Task: estimate the r2SCAN+rVV10 result for C4H4N2NiO10V4 (Cmcm).
Answer: nearest neighbours (C–H) 1.08 Å, nearest neighbours (C–N) 1.33 Å, nearest neighbours (V–O) 1.63 Å and nearest neighbours (Ni–O) 2.00 Å

Task: estimate the DFT (r2SCAN) result for Y3Zn9Ga2 (Immm).
Answer: nearest neighbours (Zn–Zn) 2.50 Å, nearest neighbours (Zn–Ga) 2.53 Å and nearest neighbours (Y–Zn) 3.03 Å

Task: estimate the r2SCAN+U result for NiP2O7 (P-1).
Answer: nearest neighbours (P–O) 1.50 Å and nearest neighbours (Ni–O) 2.00 Å

Task: estimate the r2SCAN+U result for La2NiTiO6 (R-3).
Answer: nearest neighbours (Ti–O) 1.95 Å, nearest neighbours (Ni–O) 2.05 Å and nearest neighbours (La–O) 2.40 Å

Q: What does DFT (r2SCAN) give for Ti5Fe4Ga (P4/mmm)?
A: The nearest neighbours (Ti–Fe) is 2.54 Å and the nearest neighbours (Ti–Ga) is 2.72 Å.

Q: What does r2SCAN+rVV10 give for BaAg2AlTe4 (I-42m)?
A: The nearest neighbours (Al–Te) is 2.61 Å, the nearest neighbours (Ag–Te) is 2.83 Å and the nearest neighbours (Ba–Te) is 3.53 Å.

Task: estimate the DFT (r2SCAN) result for AlPaVO6 (P312).
Answer: nearest neighbours (Al–O) 1.90 Å, nearest neighbours (V–O) 1.93 Å and nearest neighbours (Pa–O) 2.20 Å

Task: estimate the r2SCAN+rVV10 result for Cs2MnPu2Se6 (C2/m).
Answer: nearest neighbours (Mn–Se) 2.72 Å, nearest neighbours (Pu–Se) 2.83 Å and nearest neighbours (Cs–Se) 3.57 Å